Computed values

formula & space group & method & excess enthalpy over a mechanical mixture of R-3 Sc2Te3 and R-3 Al2Te3 [meV per atom] \\
\hline
ScAlTe3 & R-3 & SCAN+rVV10 & 37.34 \\